Simulation summary

compound; system; functional; remark; result
hydrogenated amorphous silicon carbonitride (SiCN:H) with 39% H (modelled as Si36N22C28H54); reaction Si-CH3 + NH3 → Si-NH2 + CH4 of one molecule with one Si-CH3 bond, at one 1.87 Å bond picked as typical, with the attacked Si bonded to 2 N and 2 C, and the leaving C to 3 H and 1 Si at angles of 110°, 111° and 113° to the bond, with the molecule beside it, before it reacts; r²SCAN+rVV10; the glass is a bond-switching model; "distance from the attacked Si to the leaving C 1.88 Å; distance from the attacked Si to the molecule's N 3.44 Å; distance from the molecule's N to the transferred H 1.02 Å; distance from the leaving C to the transferred H 3.80 Å"
carbon-bridged OSG (SiCOH) with bridging CH₂:O = 1:3 (model Si₃₂C₁₆O₄₈H₃₂); reaction Si-C + H2O → Si-OH + H-C of one molecule with one Si-C bond, pre-reaction complex at one representative 1.86 Å Si–C bond, attacked Si coordinated by 3 O and 1 C, leaving C by 2 H and 2 Si at 106°, 109° and 117° to that bond; r²SCAN+rVV10; the glass is a bond-switching model; "distance from the attacked Si to the leaving C 1.85 Å; distance from the attacked Si to the molecule's O 3.56 Å; distance from the molecule's O to the transferred H 0.97 Å; distance from the leaving C to the transferred H 3.85 Å"
amorphous Si₄₆N₃₂C₂₆H₂₈ (SiCN:H, [H] = 21 at.%); reaction Si-C + HF → Si-F + H-C of one molecule with one Si-C bond, at one 1.91 Å bond picked as typical, with the attacked Si bonded to 2 N and 2 C, and the leaving C to 4 Si at angles of 98°, 118° and 137° to the bond, in the product; r²SCAN+rVV10; "the glass is a bond-switching model; other bonds change too"; "distance from the attacked Si to the leaving C 3.01 Å; distance from the attacked Si to the molecule's F 1.65 Å; distance from the molecule's F to the transferred H 2.07 Å; distance from the leaving C to the transferred H 1.08 Å"